Task: estimate the r²SCAN result for a Ga atom (bonded to 4 O; 2.80 Å from the defect) at an O vacancy (charge +2; the missing O was bonded to 3 In; nearest metals In at 2.3 Å, In at 2.6 Å, In at 2.7 Å, Ga at 2.8 Å and Ga at 3.1 Å) in amorphous InGaZnO4 generated with a cooling rate of 3 K/ps (remark: such values missed their lab check; a learned potential made the glass).
Answer: NQCC C_Q for Ga-71 24.5 MHz and quadrupolar asymmetry 0.56